Calculated properties

According to DFT (r2SCAN), Li4Hf3TiRh4Pb4 in P-43m, #215 (remark: doubtful) has an average electron effective mass of 3.23 m_e.
At the DFT (r2SCAN) level, BeCuGaSe3(010) in Cm, #8 (3.8 Å thick) shows a surface energy per unit area of 0.34 J m-2.
According to PET-MAD-S 1.6 (machine-learned potential), a neutral titanium-site vacancy (V_Ti) (next to 8 Cu and 4 Ti) in Ti3AgCu4 in Pmm2, #25 (32-atom simulation cell, with respect to the elemental phases) has a formation enthalpy of 1.68 eV.
At the DFT (r2SCAN) level, lead incorporated on the titanium sublattice (Pb_Ti) in α2-Ti3Al (1/18 substitution) shows an a of 5.817 angstrom, a length of lattice vector c of 4.655 angstrom, an average nearest-neighbor distance at the 12-coordinate dopant site of 2.939 angstrom and a ΔV_atom/V_atom of 1.873 %.
At the hybrid DFT (HSE06) level, Na substituting for Li (site 2 of 3) in Li7TaO6 in R3 (1 in 14) shows a calculated maximum gap around the Fermi energy of 6.085 eV and a calculated electronic gap between occupied and empty levels of 6.085 eV.
According to SevenNet-0 (machine-learned potential), CoNi4 in R-3m, #166 has a lowest optical phonon frequency at Γ (imaginary shown as negative) of 79.36 cm-1.
At the MACE-MPA-0 (machine-learned potential) level, WPtNi2 in I-4m2, #119 (remark: without LO-TO splitting) shows a maximum zone-center phonon frequency (no LO-TO splitting) of 234 cm-1.
According to hybrid DFT (HSE06), a neutral platinum-site vacancy (V_Pt) in MgScPt in Pnma, #62 (supercell size: 24 atoms) has an average DOS within approximately ±0.4 eV of the Fermi level of 0.520 states/eV per atom.
According to DFT (PBEsol), a (001) film of Ta5Mo2 (about 14 Å thick ({310} on the underlying cubic axes), with Nb for the outermost Ta) has a mean distance to the closest neighbouring atom of 2.689 angstrom, a distance between the outermost atomic planes of 12.98 angstrom and a nearest-neighbor distance between a substituted site and the rest of the film of 2.561 angstrom.
According to PET-OMat-S (machine-learned potential), Mg4Cu2AuGe in C2/m has a mixing energy relative to Mg4Au3Ge and Mg4Cu3Ge in the R-3m structure of -8.830 meV per atom.
At the r²SCAN+SOC level, vanadium incorporated on the tantalum sublattice in TaRe3S4Te4 in R3m, #160 (1/4 substitution) shows an average DOS within approximately ±0.4 eV of the Fermi level of 0.387 states/eV per atom.
According to DFT (PBEsol), ScTi4Ir5 in P4/mmm, #123 has a mean atomic volume of 14.9 Å3/atom.
At the optB88-vdW level, a neutral yttrium-site vacancy (V_Y) (6-fold site) in Y4Ir4Ga in C2/m, #12 (27-atom simulation cell, with respect to the elemental phases) (remark: doubtful: it includes the strain energy of another functional's geometry) shows a formation enthalpy of 3.99 eV.
According to DFT (PBEsol), GaAlN2 in Pna21 has a calculated direct gap E_g,dir of 3.010 eV.
At the MACE-MPA-0 (machine-learned potential) level, MgIrSn in P4/nmm, #129 shows a C44 of 12.22 GPa and a Poisson's ratio (Voigt–Reuss–Hill average) of 0.354.
According to DFT (r2SCAN), Hf2IrSi2(100) in P4/mbm, #127 (12.4 Å thick) has a calculated VBM–CBM gap of 0.00 eV.
According to MACE-MPA-0 (machine-learned potential), MoCo3Al2(110) in P4/mmm, #123 (5.8 Å thick) has a surface energy per unit area of 2.26 J m-2.
According to hybrid DFT (HSE06), a neutral copper-site vacancy (V_Cu) in Au2Cu3 in R-3m, #166 (supercell size: 35 atoms) has an average DOS within approximately ±0.4 eV of the Fermi level of 0.234 states/eV per atom.
According to r²SCAN+SOC, VMoRu(100) in P4/nmm, #129 (12.1 Å thick) has a calculated VBM–CBM gap of 0.00 eV.
At the PBEsol+DMFT level, a neutral iron-site vacancy (V_Fe) (next to 4 Al, 2 Fe and 2 Ga) in Fe5GaAl2 in I4/mmm, #139 (supercell size: 32 atoms) shows a largest persistent d-electron local moment in the paramagnet of 2.214 μ_B and a largest equal-time local magnetic moment of any d shell of 2.542 μ_B.
According to DFT (r2SCAN), the (001) surface of Mg2PdSn2 in I41/amd (4.9 Å film) has a calculated VBM–CBM gap of 0.00 eV.
At the DFT (r2SCAN) level, CsKZn2As2(11-20) in P-3m1, #164 (8.4 Å thick) shows a surface energy per unit area of 0.42 J m-2.
At the DFT (LDA) level, La2ScTe2S2(100) in I4/mmm, #139 (7.2 Å thick) shows an average DOS within approximately ±0.2 eV of the Fermi level of 0.497 states/eV per atom.
At the r²SCAN+rVV10 level, Rb2MnSe2 in Ibam, #72 (remark: not the ground state) shows a largest on-site spin moment of 4.442 μ_B.